compound & symmetry & theory & result \\
\hline
Os2MnSi & Fm-3m & GGA-PBE & mass density 14.69 g/cm3; E$_{hull}$ (compound itself excluded from the hull) 23 meV per atom; E$_{coh}$ 6.53 eV per atom; density of states at the Fermi energy 0.54 per eV per atom \\
MgMnSe2 & I-42d & LDA & calculated band gap 1.50 eV \\
TiCrGe & P$\bar{6}$2m, No. 189 & r²SCAN & formation energy from the elements -0.44 eV per atom \\
CoPdF4 & I41md & r2SCAN+U & largest site-resolved magnetic moment 2.64 μ_B; magnetization 0.00 T; energy advantage of parallel spin alignment over the best alternative arrangement -42 meV per magnetic atom \\